DFT results

| formula | symmetry | case | functional | remark | result |
|---|---|---|---|---|---|
| a-SiO2 with 4.1 OH/nm² | - | reaction O-H* + O-SiH3* → (O)2SiH2* + H2 (later ligand exchange; following O-H* + SiH3(NiPr2) → O-SiH3* + HNiPr2; the grafted Si is bonded to one O of the surface), surface cell area 1.45 nm² | r²SCAN+rVV10 | one patch of a glass that a learned potential made | R(H-H) in the transition-state geometry, new bond 1.11 Å; TS distance between the Si and O atoms that become bonded 1.82 Å; TS distance between the H and O atoms that become bonded 1.26 Å; transition-state interatomic distance of the O–H bond broken in the reaction, smaller of two values 1.11 Å; transition-state interatomic distance of the O–H bond broken in the reaction, larger of two values 1.16 Å; TS bond length of the Si–H bond that is cleaved 1.66 Å |
| bare (100)-oriented silicon surface with asymmetric dimers in a primitive (2×2) pattern | - | Cl atom (bonded to Si of the surface; 1.6 Å above the adsorbate-free surface's top heavy atom) of reacted InCl3 (split into In (on Si) and 3 × Cl (on Si)), surface concentration Γ = 0.85 nm⁻² | HSE06 ΔSCF on r²SCAN+rVV10 geometries | its lab check passed, but had no case like this; other products may be lower | Cl 2p3/2 core-level binding energy (CLBE, from the surface's pre-adsorption vacuum level, aligned to one measured peak) 203.67 eV |
| B13C2 | R-3m, #166 | - | optB88-vdW//rev-vdW-DF2 | not checked against measurements | formation enthalpy -0.1 eV atom⁻¹ |
| wurtzite AlN | P63mc | interstitial N, charge 0, spin 1/2, about Cs symmetry, nucleus: N with 1 N at 1.36 Å and 3 Al at 1.84 to 2.23 Å, part of the defect, 1.36 Å from the atom with the most spin | r²SCAN on HSE06 geometries | in a test radical the isotropic part was over 25% off the all-electron value | ¹⁴N isotropic hyperfine coupling constant 12.2 MHz; ¹⁴N anisotropic hyperfine constant b (A∥ = a + 2b) 13.4 MHz |
| CH2NH2* on Ru(0001) | - | - | rev-vdW-DF2 | this method missed its lab check | formation energy referenced to gas-phase CH4, NH3 and H2 0.06 eV |
| amorphous Si3N4 with 4.3×10¹⁴ cm⁻² NH2 and 4.3×10¹⁴ cm⁻² NH | - | MoO2Br2 adsorbed on a full inhibitor layer of acetic acid (bound by AcOH + NH2* → C2H3O2* + NH3; 4.3 per nm²), less one molecule per cell,, 1.16 nm² surface unit cell | r²SCAN+rVV10 | not checked against measurements; one patch of a glass that a learned potential made; the slab has a lower form | energy change on adsorption of the intact molecule (negative if bound) -1.34 eV |
| Si–O bond cleavage in Si(OSiH3)3-OH (a cluster model of SiO2) by NH2O⁻ in aqueous solution | - | associative pathway, 3 additional explicit waters, etchant concentration 1 mol/L | r²SCAN-D4/SMD//B3LYP-D4 | this method missed its lab check | Gibbs energy change ΔG for forming the prereaction complex from the separated reactants at 25 °C -24.4 kJ/mol; relative Gibbs energy of TS1 (Si-O formation, 25 °C, separated reactants taken as zero) 25.3 kJ/mol; Gibbs free energy of the first intermediate (adduct) relative to the separated reactants at 25 °C -5.3 kJ/mol; Gibbs free energy of TS2 (Si–O bond formation) relative to the separated reactants at 25 °C 38.9 kJ/mol; Gibbs free energy change from the separated reactants to the second intermediate, an adduct, at 25 °C 19.9 kJ/mol; TS3 free energy vs. free reactants (H transfer with Si-O bond rupture, 25 °C) 24.1 kJ/mol |
| Cs + La system (two neutral atoms in free space) | - | energetically lowest electronic state obtained | scalar-relativistic r²SCAN | - | highest occupied molecular orbital (HOMO) energy at r = 2.4 Å -2.72 eV; highest occupied molecular orbital (HOMO) energy at r = 2.6 Å -2.73 eV; highest occupied molecular orbital (HOMO) energy at r = 2.8 Å -2.00 eV; highest occupied molecular orbital (HOMO) energy at r = 3 Å -1.93 eV; highest occupied molecular orbital (HOMO) energy at r = 3.25 Å -2.61 eV |
| short-circuited metal-insulator-metal stack of Ru(0001), monoclinic P21/c Hf0.5Zr0.5O2(001) and Ru(0001) | - | 8 cation planes thick, ordered alloy, clamped to the polar phase's lattice, twofold axis a along the polar phase's long axis, hcp Ru strained to fit the film, abrupt single-domain model, at the wider of its two interfaces | r²SCAN+rVV10 | not checked against measurements; the electrode is strained by up to 5.9% | areal density of Zr(film)–Ru(electrode) contacts 11.4 per nm²; minimum distance between Zr in the film and Ru in the electrode 3.02 Å; ⟨d⟩ of Zr(film)–Ru(electrode) contacts 3.37 Å |
| gas-phase dissociative ionization e⁻ + TaCl3(OEt) → TaCl2(OEt)⁺ + Cl + 2 e⁻ | - | - | r²SCAN-D4//ωB97X-D3(BJ) | not checked against measurements | thermochemical onset at 0 K 11.09 eV |
| the gas-phase dissociation GaMe2(CH2tBu) → GaMe2 + CH2tBu | - | - | PBE0-D3(BJ)//ωB97X-D3(BJ) | not checked against measurements | bond cleavage energy at 0 K 2.99 eV |
| amorphous indium gallium zinc oxide with an atomic ratio of In:Ga:Zn = 4:1:1 | - | O atom (bonded to 2 In, 1 Ga and 1 Zn; 2.58 Å from the defect) at interstitial H (charge -1; as H on metal; nearest metals Zn at 1.7 Å, In at 2.1 Å, Ga at 2.2 Å, In at 3.2 Å and In at 3.7 Å) | DFT-r2SCAN | not checked against measurements; a learned potential made the glass; usually not the lowest form at this charge; includes a lasting rearrangement of the glass; without the cell's charged background, about 0.2 eV higher per unit of positive charge; with the core hole its sign may differ | initial-state ΔBE(O 1s) vs. the O mean in the defect-free film 0.43 eV; initial-state ΔBE(O 1s) vs. the same atom without the defect 0.06 eV |
| amorphous indium gallium zinc oxide with an atomic ratio of In:Ga:Zn = 2:1:1 | - | In atom (bonded to 4 O; to 5 O without the defect; 3.45 Å from the defect) at an O vacancy holding two H (charge 0; as two H on metals; the missing O was bonded to 2 Ga and 1 Zn; nearest metals Ga at 1.9 Å, Zn at 1.9 Å, Ga at 2.2 Å, Ga at 2.8 Å and In at 3.6 Å) | LAK on r²SCAN geometries | such values missed their lab check, which had only other elements; a learned potential made the glass; includes a lasting rearrangement of the glass | quadrupole coupling constant C_Q of ¹¹⁵In -216 MHz |
| the gas-phase dissociative electron attachment e⁻ + BiF4 → BiF3⁻ + F | - | - | CCSD(T)//ωB97X-D3(BJ) | not checked against measurements | thermochemical onset at 0 K -0.55 eV |
| gaseous InBr3(NH3) | - | - | PBE0-D3(BJ) | - | molecular dipole moment 5.58 D; E(HOMO) -8.10 eV; theoretical energy difference between the LUMO and the HOMO 6.11 eV; zero-point vibrational correction 107.1 kJ/mol; standard entropy S° at 298 K 425 J/(mol K); harmonic frequency of the strongest IR band 1198 1/cm |
| cubic Y2O3 | Ia-3 | vacancy of O next to a vacancy of O, in its lowest form at each charge | DFT-r2SCAN | the supercell may bias an open shell's anisotropy; not checked against measurements | lowest diagonal component of the elastic dipole tensor in its principal axes, for charge state -1 and a Fermi level at the valence band edge (positive if it swells the crystal) 2.6 eV; second-largest principal value of the elastic dipole tensor Pij at q = -1 with the Fermi level at the valence band edge (positive sign for expansion) 4.5 eV; largest principal value of the elastic dipole tensor in charge state -1 with the Fermi level at the VBM (positive for lattice expansion) 4.8 eV |
| β-silicon carbide | - | Mg at the Si position (MgSi), most favourable atomic arrangement for each defect charge | DFT-HSE06 | not checked against measurements | trace of the relaxation volume tensor for q = -1, EF at the VBM 7.8 Å³; charge-state -1 relaxation volume, Fermi level pinned to the conduction band edge 8.2 Å³; ∂E^f/∂ε_biax, (001) plane, tensile ε > 0, q = -1, EF = VBM -150 meV/%; strain derivative of the defect formation energy for uniaxial stress along [110] (tensile strain positive), charge state -1, EF at the VBM, minimum over defect orientations -99 meV/%; max ∂E_form/∂ε for [110] uniaxial stress, tension positive, maximum taken over orientations, charge state q = -1, εF = VBM -59 meV/% |
| zinc-blende indium phosphide | F-43m, #216 | In vacancy neighboring Si at the In position (VIn–SiIn), charge -2, Cs symmetry, local vibrational mode: the 3rd highest of 6 found about its light atoms | RPBE at r²SCAN's lattice | further local modes may be missing | vibrational wavenumber in the harmonic approximation using a cell with 64 sites and a single k point 393 1/cm |
| amorphous In-Ga mixed oxide with a molar In-to-Ga ratio of 1:5 | - | Ga atom (bonded to 4 O; 3.65 Å from the defect) at an O vacancy holding one H (charge -1; as H on metal; the missing O was bonded to 3 Ga; nearest metals Ga at 2.1 Å, Ga at 2.2 Å, Ga at 2.3 Å, Ga at 3.1 Å and Ga at 3.7 Å) | DFT-r2SCAN | such values missed their lab check; a learned potential made the glass; metals trap two of the electrons, and in HSE06 such forms are almost never as stable as charge +1; includes a lasting rearrangement of the glass | ⁷¹Ga quadrupole coupling constant (C_Q) -16.8 MHz; EFG asymmetry parameter η 0.79 |
| P42/nmc polymorph of ZrO2 with an overall cation-site La occupancy of 6.25%, a compensating O-site vacancy fraction of 1.56% and the dopants ordered to fill contiguous cation planes one at a time, perpendicular to the polar polymorph's c axis | - | Zr30La2O63 cell at its equilibrium lattice parameters | DFT-PBEsol | not checked against measurements | shortest pseudocubic lattice parameter 5.106 Å; second-longest pseudocubic lattice parameter 5.111 Å; long-axis lattice parameter of the pseudocubic cell 5.180 Å |
| reaction SiF3(CH3) + S(O)2(OH)(OOH) → SiF3(OCH3) + H2SO4 in aqueous solution | - | 1 molar in pure water, molecules treated as undissociated, explicit solvent omitted | ωB97M-V/SMD//B3LYP-D4 | checked against only a few measurements | reaction free energy at 25 °C -328.6 kJ/mol; electronic energy change of the reaction -336.3 kJ/mol |
| gaseous SiHBr | - | name: bromosilylene | ωB97M-V//ωB97X-D3(BJ) | not checked against measurements | vertical EA 1.01 eV; adiabatic electron affinity (AEA) 1.19 eV; first VDE of the corresponding monoanion 1.33 eV |
| gaseous InH(OH)2 | - | name: hydridodihydroxoindium | ωB97M-V//ωB97X-D3(BJ) | - | contribution of oxygen 2p atomic orbitals to the molecular orbital that loses an electron on vertical ionization 98 %; r.m.s. radius of the orbital that loses an electron on vertical ionisation 1.8 Å |
| amorphous Ga-Zn mixed oxide with a molar Ga-to-Zn ratio of 2:1 | - | O atom (neighbours Ga at 1.85 Å (which has 4 O), Zn at 1.91 Å (4 O), Ga at 1.92 Å (5 O); 2.63 Å from the defect) at an O vacancy (charge +1; the missing O was bonded to 3 Ga; nearest metals Ga at 1.9 Å, Ga at 2.1 Å, Ga at 2.4 Å, Ga at 2.8 Å and Zn at 3.1 Å) | LAK on r²SCAN geometries | a learned potential made the glass; this form is never the stable one in HSE06 | s-channel spin population in the atom's projector augmented-wave sphere 0.005 electrons; on-site p spin magnetisation within the PAW radius 0.065 electrons |
| SiGe (F-43m) with 6.25% of the Si atoms replaced by Tl (1.5×10²¹ cm⁻³) | - | ordered alloy supercell, periodic charge-neutral doping, pristine r2SCAN lattice constants, SOC not included | TASK on r²SCAN geometries | not checked against measurements | unfolded spectral weight at the Fermi wave vector kF 62 %; Tl contribution to the band at the Fermi level 11 %; Fermi-surface band character from the original atom on the dopant site, before substitution 2.5 % |
| titanium disilicide | Fddd, #70 | N in an interstitial position (N_{i}), 1 bar N2 atmosphere, in the absence of compound formation | PBEsol on rescaled r²SCAN geometries | not checked against measurements | log₁₀ solubility of N (N/host atomic ratio) at 100 °C -11.5; log₁₀ solubility of N (N/host atomic ratio) at 400 °C -8.5; log₁₀ solubility of N (N/host atomic ratio) at 800 °C -7.0 |
| H3PO4 attack on a Ga(OH)2(H2O)-SbH2 cluster representing GaSb with Ga–Sb bond rupture in aqueous medium | - | microsolvated by 3 extra waters, 1 mol/L etchant, metal binds the entering ligand first | PBE0-D3(BJ)/SMD//B3LYP-D4 | this method missed its lab check; the change with temperature is unreliable; the metal has fewer neighbors than in many solids, so may react far more easily than its film; the metal may hold too few waters; ωB97M-V's barriers on metals are below measured ones | common logarithm of the transition-state theory (TST) rate per bond per second in 1 molar etchant at 80 °C 0.5; common logarithm of the transition-state theory (TST) rate per bond per second in 1 molar etchant at 160 °C 2.7 |
| gaseous RhCl(CO)3 | - | name: tricarbonylchlororhodium | ωB97M-V//ωB97X-D3(BJ) | - | root-mean-square radius of the excess electron's orbital at the optimized anion geometry 2.1 Å |
| gaseous c-C4F6 | - | name: hexafluorocyclobutene | r²SCAN-D4//ωB97X-D3(BJ) | this method's mean absolute error is over its lab check's limit | vertical ionisation energy (VIE) 11.20 eV; adiabatic electron affinity (AEA) 0.75 eV |
| wurtzite AlN with Zn on 8.33% of the cation sites and Zr on 8.33% of the cation sites | - | stress-free, one quasi-random Al40Zn4Zr4N48 cell | DFT-PBEsol | the same calculation in r2SCAN+rVV10 missed its lab check | kt² 9.5 % |
| NH3 on Ni-terminated δ-Ni2Si(100), axes b < a < c | - | - | detailed balance with unit sticking on optB88-vdW//rev-vdW-DF2 | the same calculation in rev-vdW-DF2 missed its lab check on binding energies | log10 of the desorption rate constant in s⁻¹ at 200 °C 3.3; log10 of the desorption rate constant in s⁻¹ at 300 °C 5.3; log10 of the desorption rate constant in s⁻¹ at 400 °C 6.7 |
| non-crystalline InGaZnO4 formed by cooling at 270 kelvin per picosecond | - | O atom (bonded to 1 In and 2 Ga; 2.93 Å from the defect) at interstitial H (charge -1; as H on metal; nearest metals Ga at 1.6 Å, Ga at 2.2 Å, In at 2.2 Å, Ga at 2.8 Å and Zn at 3.0 Å) | DFT-r2SCAN | such values missed their lab check; a learned potential made the glass; usually not the lowest form at this charge | ¹⁷O NMR quadrupolar coupling parameter C_Q 5.16 MHz; EFG asymmetry parameter η 0.88 |